First-principles data

crystal; system; theory; remark; avg. cation Bader charge, cation plane no. 1 [e]; avg. cation Bader charge, cation plane no. 2 [e]; avg. cation Bader charge, cation plane no. 3 [e]; avg. cation Bader charge, cation plane no. 4 [e]; avg. cation Bader charge, cation plane no. 5 [e]; avg. cation Bader charge, cation plane no. 6 [e]
MFM capacitor at V = 0 (film: Pca21 Hf0.5Zr0.5O2 (111), both electrodes: Ru (0001)); 6 cation planes thick, ordered alloy, hcp Ru strained to fit the film, abrupt single-domain model, polarization counted from cubic fluorite, with Ta in place of all the outermost cations and 1/2 O added for each outermost cation at its top interface, polarized toward the top interface, planes counted from the interface that the polarization points away from; r2SCAN+rVV10; "not checked against measurements; the film became distorted at an interface"; 2.56; 2.67; 2.67; 2.67; 2.67; 2.72
metal-ferroelectric-metal stack of (001)-oriented P4mm PbTiO3 and Pt(001) electrodes at zero bias; 13 cation planes thick, ending in PbO, fcc Pt strained to fit the film, abrupt single-domain model, planes counted from the interface that the polarization points away from; r2SCAN+rVV10; not checked against measurements; 1.43; 2.29; 1.43; 2.29; 1.43; 2.29
short-circuited MoN(0001)/Ga0.67Sc0.33N(0001)/MoN(0001) capacitor with a wurtzite film and N-terminated electrodes; 8 cation planes thick, ordered alloy with zigzag chains of the rarer cation, NiAs-type MoN strained to fit the film, abrupt single-domain model, planes counted from the interface that the polarization points away from; r2SCAN+rVV10; "not checked against measurements; an electrode reconstructed"; 1.72; 1.71; 1.70; 1.70; 1.69; 1.70
a shorted capacitor of polar (Pca21) Hf0.5Zr0.5O2 (001) between Ti-ended TiN(111) electrodes; 8 cation planes thick, ordered alloy, rock-salt TiN strained to fit the film, abrupt single-domain model, polarization counted from cubic fluorite, with 1 O added for each outermost cation at its top interface, polarized toward the top interface, planes counted from the interface that the polarization points away from; r2SCAN+rVV10; not checked against measurements; 2.18; 2.67; 2.67; 2.67; 2.67; 2.67
metal-ferroelectric-metal stack of (001)-oriented P4mm PbTiO3 and Rh(001) electrodes at zero bias; 17 cation planes thick, ending in PbO, fcc Rh strained to fit the film, abrupt single-domain model, planes counted from the interface that the polarization points away from; r2SCAN+rVV10; not checked against measurements; 1.39; 2.28; 1.43; 2.29; 1.43; 2.29
MFM capacitor at V = 0 (film: Pca21 Hf0.5Zr0.5O2 (001), both electrodes: W (110)); 8 cation planes thick, ordered alloy, bcc W strained to fit the film, abrupt single-domain model, polarization counted from cubic fluorite, with 1 O removed for each outermost cation at its top interface, polarized away from the top interface, planes counted from the interface that the polarization points away from; r2SCAN+rVV10; not checked against measurements; 2.16; 2.66; 2.67; 2.67; 2.67; 2.67
metal-ferroelectric-metal stack of (001)-oriented P4mm PbTiO3 and Pd(001) electrodes at zero bias; 16 cation planes thick, ending in TiO2 below and PbO above, fcc Pd strained to fit the film, abrupt single-domain model, polarized away from the top interface, planes counted from the interface that the polarization points away from; r2SCAN+rVV10; not checked against measurements; 1.36; 2.31; 1.44; 2.32; 1.44; 2.32
wurtzite Al0.67Sc0.33N(0001) film sandwiched between two Pt(111) electrodes under short-circuit boundary conditions; 8 cation planes thick, ordered alloy with zigzag chains of the rarer cation, fcc Pt strained to fit the film, abrupt single-domain model, with 2/3 N added for each outermost cation at its top interface, polarized away from the top interface, planes counted from the interface that the polarization points away from; r2SCAN+rVV10; "not checked against measurements; an electrode reconstructed"; 2.24; 2.23; 2.23; 2.23; 2.23; 2.23
metal-ferroelectric-metal stack of (001)-oriented P4mm BaTiO3 and Au(001) electrodes at zero bias; 17 cation planes thick, ending in BaO, fcc Au strained to fit the film, abrupt single-domain model, planes counted from the interface that the polarization points away from; r2SCAN+rVV10; not checked against measurements; 1.52; 2.30; 1.56; 2.30; 1.56; 2.30
BaTiO3(001) thin-film capacitor (polar tetragonal P4mm phase) with Ni-terminated NiAl(001) electrodes at zero bias (short circuit); 16 cation planes thick, ending in TiO2 below and BaO above, CsCl-type NiAl strained to fit the film, abrupt single-domain model, polarized toward the top interface, reached by spontaneous reversal from the opposite polarity, planes counted from the interface that the polarization points away from; r2SCAN+rVV10; not checked against measurements; 2.16; 1.57; 2.29; 1.56; 2.29; 1.56
MFM capacitor at V = 0 (film: Pca21 Hf0.5Zr0.5O2 (001), both electrodes: Mo (110)); 8 cation planes thick, ordered alloy, bcc Mo strained to fit the film, abrupt single-domain model, polarization counted from cubic fluorite, with Al in place of all the outermost cations and 1/2 O removed for each outermost cation at its top interface, polarized toward the top interface, planes counted from the interface that the polarization points away from; r2SCAN+rVV10; not checked against measurements; 2.44; 2.67; 2.67; 2.67; 2.67; 2.67
a shorted capacitor of wurtzite Al0.67Sc0.33N (0001) between Ir(110) electrodes; 8 cation planes thick, ordered alloy with zigzag chains of the rarer cation, fcc Ir strained to fit the film, abrupt single-domain model, planes counted from the interface that the polarization points away from; r2SCAN+rVV10; not checked against measurements; 2.21; 2.23; 2.22; 2.22; 2.22; 2.22
metal-ferroelectric-metal stack of (001)-oriented P4mm BaTiO3 and Pd(001) electrodes at zero bias; 17 cation planes thick, ending in TiO2, fcc Pd strained to fit the film, abrupt single-domain model, planes counted from the interface that the polarization points away from; r2SCAN+rVV10; not checked against measurements; 2.18; 1.57; 2.29; 1.56; 2.30; 1.56
wurtzite AlN(0001) film sandwiched between two Ta(111) electrodes under short-circuit boundary conditions; 8 cation planes thick, bcc Ta strained to fit the film, abrupt single-domain model, planes counted from the interface that the polarization points away from; r2SCAN+rVV10; "not checked against measurements; an electrode reconstructed"; 2.39; 2.40; 2.40; 2.40; 2.40; 2.40
wurtzite Al0.67Sc0.33N(0001) film sandwiched between two Al(111) electrodes under short-circuit boundary conditions; single-domain ordered alloy film of 12 cation planes, less abundant cation in zigzag chains, atomically sharp contacts to fcc aluminum strained to the film, first plane at the interface P points away from; r2SCAN+rVV10; "not checked against measurements; an electrode reconstructed"; 2.22; 2.23; 2.22; 2.23; 2.23; 2.23
MFM capacitor at V = 0 (film: Pca21 Hf0.5Zr0.5O2 (001), both electrodes: Cu (110)); 8-cation-layer ordered-alloy film, fcc Cu coherently strained to it, single domain, atomically abrupt interfaces, cubic fluorite as the polarization reference, P pointing from layer 1 to the last layer; r2SCAN+rVV10; not checked against measurements; 2.59; 2.67; 2.67; 2.68; 2.68; 2.68
P4mm BaTiO3(001) ferroelectric capacitor with IrO2-terminated SrIrO3(001) top and bottom electrodes in short circuit; 17 cation planes thick, ending in BaO, cubic perovskite SrIrO3 strained to fit the film, abrupt single-domain model, planes counted from the interface that the polarization points away from; r2SCAN+rVV10; not checked against measurements; 1.57; 2.30; 1.56; 2.30; 1.56; 2.30
Pca2_1 Hf0.5Zr0.5O2(001) ferroelectric capacitor with Si-terminated MoSi2(001) electrodes under short-circuit boundary conditions; 8 cation planes thick, ordered alloy, tetragonal MoSi2 strained to fit the film, abrupt single-domain model, polarization counted from cubic fluorite, polarized from bottom to top, with one O vacancy in the outermost layer at the top interface, one per 53 Å², neutral cell, planes counted from the interface that the polarization points away from; r2SCAN+rVV10; not checked against measurements; 2.54; 2.67; 2.67; 2.67; 2.67; 2.67